tetragonal AgScTe<sub>2</sub> [P-4m2]
functional: r2SCAN+D3(BJ)
formation energy: -0.84 eV per atom

orthorhombic Al<sub>2</sub>La<sub>2</sub>Y [Cmmm]
functional: DFT (PBEsol)
longitudinal speed of sound in a polycrystal: 3.757 km/s
transverse speed of sound in a polycrystal: 2.005 km/s
elastic Debye temperature: 216.7 K

tetragonal RhYSi [P4/nmm]
functional: PBEsol+DMFT
calculated band gap: 0.00 eV

rhombohedral PbY<sub>2</sub>CdO<sub>6</sub> [R3], on the lattice of CdBi2PbO6
functional: SevenNet-l3i5 (machine-learned potential)
remark: without LO-TO splitting
highest zone-center phonon frequency: 502 cm⁻¹

trigonal Ca<sub>2</sub>BaSb<sub>2</sub> [P-3m1]
functional: DFT (PBEsol)
elastic Debye temperature: 204.7 K

monoclinic CdTlNaSe<sub>2</sub> [C2/m], on the lattice of NaTlCdTe2
functional: DFT (r2SCAN)
calculated band gap: 1.40 eV

triclinic GaAl<sub>3</sub>O<sub>4</sub> [P1], -2.4% uniaxial strain along [001]
functional: evGW@r2SCAN
calculated band gap: 4.90 eV

orthorhombic ZnHg<sub>2</sub>Cd<sub>2</sub>Te<sub>5</sub> [Imm2]
functional: DFT (r2SCAN)
mean electron effective mass: 0.04 electron masses

tetragonal GaCuNi<sub>2</sub> [P4/mmm]
functional: PET-OMat-S (machine-learned potential)
remark: without LO-TO splitting
highest zone-center phonon frequency: 267 cm⁻¹

trigonal TiZrC<sub>2</sub> [P-3m1], on the lattice of ZrTiN2
functional: DFT (r2SCAN)
density of states within about 0.2 eV of the Fermi level: 0.146 states/eV per atom

Rb2Cd2SSe2 [C2/m]
functional: mBEEF
remark: doubtful
hole mass (harmonic mean over directions): 0.877 m_e

trigonal Pt<sub>2</sub>TiS<sub>2</sub>Se<sub>4</sub> [P3m1]
functional: r2SCAN+rVV10
density of states within about 0.2 eV of the Fermi level: 0.205 states/eV per atom

tetragonal NiVCaAs<sub>2</sub> [I-4m2]
functional: N12
volume: 16.8 Å³ per atom

monoclinic Ti<sub>2</sub>SSe<sub>3</sub> [Pm]
functional: r2SCAN+D3(BJ)
density of states within about 0.2 eV of the Fermi level: 0.192 states/eV per atom

monoclinic Zn<sub>4</sub>MgS<sub>3</sub>Te<sub>2</sub> [Cm]
functional: SevenNet-0 (machine-learned potential)
elastic Debye temperature: 229.7 K

Ga6P2AsSb3 [P3m1], +2.4% uniaxial strain along [0001]
functional: GAM
energy relative to the unstrained cell: 4.788 meV/atom
uniaxial stress, positive in tension: 2.437 GPa

NaAlSe2 [C2/c], +0.8% biaxial strain in the (001) plane
functional: PET-OMat-S+D3(BJ) (machine-learned potential)
remark: doubtful: it relaxed to a cell whose proportions differ from the given one's by over 8%
energy relative to the unstrained cell: 0.541 meV/atom
mean in-plane stress, positive in tension: 0.460 GPa

trigonal Au<sub>2</sub>Co<sub>2</sub>Mo [P-3m1]
functional: EAM (force field)
remark: without LO-TO splitting
highest zone-center phonon frequency: 244 cm⁻¹

trigonal AlIn<sub>3</sub>As<sub>2</sub>Sb<sub>2</sub> [P3m1]
functional: PET-OMAD-S (machine-learned potential)
lowest optical phonon at the zone centre (negative if imaginary): 28.14 cm⁻¹

ScWN3 [R3c]
functional: DFT (PBEsol)
formation energy: -1.03 eV per atom

orthorhombic GaSBr [Pmn2<sub>1</sub>]
functional: DFT (LDA)
remark: doubtful
hole mass (harmonic mean over directions): 1.049 m_e

Cs3RbBr4 [Cmmm]
functional: DFT (PBEsol)
lowest optical phonon at the zone centre (negative if imaginary): 25.72 cm⁻¹
mean electronic relative permittivity: 2.640
long-wavelength refractive index (mean over directions): 1.625

tetragonal AlRhCuNb [P4mm]
functional: DFT (PBEsol)
formation energy: -0.45 eV per atom

monoclinic N<sub>2</sub>S<sub>3</sub>O [Cc], at 4 GPa
functional: r2SCAN+rVV10
calculated smallest direct gap: 2.297 eV